First-principles data

formula, space group, system, method, remark, result
RhSbO4, I4_1md, "(110) face, terminated by 2 O, with RhSb beneath", r2SCAN, -, surface energy σ 1.58 J/m2
lithium niobate-type ZnGeO3, -, Ge self-interstitial (Ge_i), r2SCAN with HSE06 band edges, -, trap level E_t − E_v (+2/+1) 3.25 eV; trap depth E_c − E_t (+2/+1) 0.42 eV; trap level E_t − E_v (+1/0) 3.45 eV; trap depth E_c − E_t (+1/0) 0.23 eV
diamond cubic Si, Fd-3m, Se–Au defect pair (Se_Si–Au_Si), HSE06, -, "pairing energy (Au_Si[0] + Se_Si[+2] -> (Au_Si-Se_Si)[+2], > 0 is attractive) 1.10 eV; pairing energy (Au_Si[0] + Se_Si[+1] -> (Au_Si-Se_Si)[+1], > 0 is attractive) 1.63 eV; pairing energy (Au_Si[−1] + Se_Si[+1] -> (Au_Si-Se_Si)[0], > 0 is attractive) 1.78 eV; pairing energy (Au_Si[−1] + Se_Si[0] -> (Au_Si-Se_Si)[−1], > 0 is attractive) 1.72 eV"
SrAu2S4O16, C2/c, -, r2SCAN, -, formation energy per atom -1.36 eV per atom
Ba6Os2ON6, R-3, "(10-11) surface, ending in N over Ba and OsN", r2SCAN, -, surface energy σ 0.62 J/m2
GeSi2As3, C2/m, "S-on-As substitution (S_As), 4i site at (0.33, 0, 0.33)", DD-RSH-CAM, -, trap level E_t − E_v (+1/0) 1.25 eV; trap depth E_c − E_t (+1/0) 0.04 eV
Al2O3, Pna2_1, "Be-on-Al substitution (Be_Al), site 4a: 0.18 0.35 0.2", r2SCAN with HSE06 band edges, further charges may be stable, trap level E_t − E_v (0/−1) 1.63 eV; trap depth E_c − E_t (0/−1) 5.37 eV
In2MgCu2S5, Cm, "(312) face, In2MgCu2S5-terminated, with In2MgCu2S5 beneath, from the bulk band edges", r2SCAN, -, electron affinity χ 4.61 eV